According to DFT (PBEsol), Y3Co7Pt2 (R-3m) has a volume of 14.8 Å^3/atom.
At the BLYP level, Cs2ScI5 (cesium scandium iodide) (P4/mmm, tetragonal) shows a volume of 58.6 Å^3/atom.
According to PET-OMat-S (machine-learned potential), NbMn3Te4 (P-43m) has a compression modulus of 23 GPa.
At the SCAN level, KHgF3 (potassium mercury fluoride) (Pm-3m, cubic) (remark: doubtful: it includes the strain energy of another functional's geometry) shows an enthalpy of formation of -2.09 eV/atom.
At the DFT-LDA level, SnSiGe2 (Pmc21) shows a calculated E_gap of 0.00 eV.
According to MS-B86bl, CePd2Zn3 (P6/mmm) (on the lattice of CeFe2Zn3) has a DOS within ~0.4 eV of EF of 1.167 states/eV per atom, a spin polarisation near the Fermi level of 44.57 % and a maximum site-projected spin moment of 0.569 μB.
At the PBEsol+DMFT level, intermetallic Mn2PtNi9 (P4/mmm, tetragonal) shows a calculated E_gap of 0.00 eV.
At the hybrid DFT (HSE06) level, Ge3Se2S (Amm2) (+1.6% biaxial strain in the (001) plane) shows a calculated E_gap of 0.00 eV.
According to DFT (r2SCAN), La2CoCuO6 (R-3) has a maximum site-projected spin moment of 1.451 μB.
According to vdW-DF-cx, Ti4MnSe8 (titanium manganese selenide) (R-3m, rhombohedral) has a DOS within ~0.4 eV of EF of 0.539 states/eV per atom, a spin polarisation near the Fermi level of 2.22 % and a maximum site-projected spin moment of 4.015 μB.
At the SevenNet-0 (machine-learned potential) level, intermetallic FeNiPt6 (I4/mmm, tetragonal) shows a Hill-averaged shear modulus GH of 59.63 GPa, an isotropic Young's modulus in the Voigt–Reuss–Hill (VRH) scheme of 158.7 GPa, an elastic tensor component C11 of 215.1 GPa, an elastic tensor component C12 of 138.9 GPa, an elastic tensor component C13 of 133.4 GPa and an elastic tensor component C33 of 174.9 GPa.
According to DFT (r2SCAN), Pb2FeMoO6 (lead iron molybdenum oxide) (P4/mmm, tetragonal) (remark: doubtful) has a mass density of 8.718 g cm⁻³, a mean NN distance of 2.123 angstrom, an a-axis length of 5.638 angstrom, a unit-cell parameter c of 3.969 angstrom and an avg. NN distance at the Pb site (12 neighbors) of 2.815 angstrom.
At the DFT (PBEsol) level, CuLi2IrH6 (copper lithium iridium hydride) (P-3m1, trigonal) shows a lowest zone-center optical phonon frequency (negative if imaginary) of -137.3 cm-1, an orientationally averaged electronic relative permittivity εr,∞ of 4.662 and a direction-averaged n(0) of 2.159.
At the mBEEF level, Mg3Y3AgCuZn (P-6) shows a calculated E_gap of 0.00 eV.
According to DFT (r2SCAN), intermetallic Hf2CoCu3Al2 (P3m1, trigonal) (-0.8% uniaxial strain along [11-20]) has an a-axis length of 4.131 angstrom, a unit-cell parameter c of 7.993 angstrom, a mass density of 9.332 g cm⁻³, a mean NN distance of 2.502 angstrom, a shortest Cu–neighbor distance in the first coordination shell of 2.466 angstrom and a distance from Cu to its farthest first-shell neighbor of 2.778 angstrom.
According to hybrid DFT (HSE06), ordered Mg0.25Cd0.25Zn0.5S (R3m, rhombohedral) (-0.75% biaxial strain in the (0001) plane) has a calculated E_gap of 2.79 eV.
According to DFT (PBEsol), intermetallic Ru2FeAl (Fm-3m, cubic) (-1.6% biaxial strain in the (110) plane) (remark: not the ground state) has an orbital magnetic moment μL of the most magnetic species of 0.074 μB, an elastic strain energy of 10.57 meV per atom and an average in-plane stress (tensile positive) of -8.336 GPa.
According to mBEEF, ordered In0.5Al0.5P0.25As0.75 (Cmmm, orthorhombic) (at 4 GPa) has a DOS within ~0.2 eV of EF of 0.416 states/eV per atom.
According to DFT (PBEsol), Ca2NbN3 (calcium niobium nitride) (C2/c, monoclinic) (on the lattice of Sr2NbN3) has a calculated E_gap of 2.22 eV.
At the DFT (r2SCAN) level, Co2TaSi2 (cobalt tantalum silicide) (I4/mmm, tetragonal) (-1.2% biaxial strain in the (100) plane) shows a DOS within ~0.2 eV of EF of 0.417 states/eV per atom, an elastic strain energy of 4.867 meV per atom and an average in-plane stress (tensile positive) of -5.179 GPa.
At the hybrid DFT (HSE06) level, indium antimonide (Pmna, orthorhombic) (-3% uniaxial strain along [001]) (remark: doubtful) shows an elastic strain energy of 6.204 meV per atom.
According to DFT (PBEsol), Zr6FeMg5 (Immm) has an enthalpy of formation of 0.07 eV/atom.
At the DFT (r2SCAN) level, Rh3P2 (rhodium phosphide) (P-4m2, tetragonal) shows a volume of 13.9 Å^3/atom.
At the DFT (r2SCAN) level, Ge7C (Pmm2, orthorhombic) (+2% biaxial strain in the (010) plane) shows an a-axis length of 3.891 angstrom, a lattice parameter b of 7.618 angstrom, a unit-cell parameter c of 5.505 angstrom, a mass density of 5.295 g cm⁻³, a mean NN distance of 2.250 angstrom and a shortest Ge–neighbor distance in the first coordination shell of 2.033 angstrom.
According to hybrid DFT (HSE06), LaMnGe (lanthanum manganese germanide) (P4/nmm, tetragonal) (+2% uniaxial strain along [001], other dimensions held) has a calculated E_gap of 0.00 eV.
At the DFT-LDA level, Bi4As2Se3 (P-3m1, trigonal) shows a me* of 0.09 m_0.
At the HSEsol level, intermetallic Pd3Co4Ru (Cm, monoclinic) shows a DOS within ~0.2 eV of EF of 0.330 states/eV per atom, a spin polarisation near the Fermi level of -34.37 % and a maximum site-projected spin moment of 2.328 μB.
At the PET-OMAD-S (machine-learned potential) level, In5BP6 (C2/m, monoclinic) (at 15 GPa) shows a volume of 16.4 Å^3/atom.
According to MACE-MPA-0 (machine-learned potential), intermetallic IrAgCu2Al4 (P3m1, trigonal) has a compression modulus of 123 GPa.
According to PET-OMat-S (machine-learned potential), Cd8Al (I4/mmm) has a lowest zone-center optical phonon frequency (negative if imaginary) of 32.50 cm-1.
At the SevenNet-0 (machine-learned potential) level, LiLuRhSb (lithium lutetium rhodium antimonide) (F-43m, cubic) (on the lattice of LiScRhSb) shows a longitudinal wave speed cL in a polycrystal of 4.318 km/s, a S-wave velocity of the polycrystalline material of 1.648 km/s and a Debye temperature from elastic wave velocities of 217.3 K.
At the MACE-MPA-0 (machine-learned potential) level, LaSc3As4Se4 (Pm) shows a compression modulus of 67 GPa.